First-principles data

| Formula | System | Method | CN_eff(Cl) | Average bond length l_av of Cl [Å] |
|---|---|---|---|---|
| polar orthorhombic (Pca21) ZrO2 with Y on 6.25% of the cation sites and Cl on 3.12% of the anion sites | stress-free, one quasi-random Zr30Y2O62Cl2 cell | r2SCAN+rVV10 | 3.1 | 2.521 |